Calculated properties

## Zr3Ni12Ga [P4/mmm, no. 123]
r²SCAN results
μ_0M: 0.014 T
spin polarisation P(E_F): -55 %

## Hf3TaV8 [P3m1, no. 156]
r²SCAN results
μ_0M: 0.21 T
spin polarisation P(E_F): -21 %

## CsK2PuF6 [R3, no. 146]
r2SCAN+U results
μ_0M: 0.26 T

## Sr2UNpO6 [P2_1/c, no. 14]
r2SCAN+U results
μ_0M: 0.36 T

## Fe14RhIr [P4/mmm, no. 123]
r²SCAN results
μ_0M: 2.38 T
spin polarisation P(E_F): -60 %

## CrPTe [P2_13, no. 198]
r²SCAN results
μ_0M: 0.57 T

## Fe2Pd5Pt5 [C2/m]
r²SCAN results
μ_0M: 0.68 T
spin polarisation P(E_F): -20 %

## La2MnSi [Amm2, no. 38]
r²SCAN results
μ_0M: 0.32 T
spin polarisation P(E_F): -58 %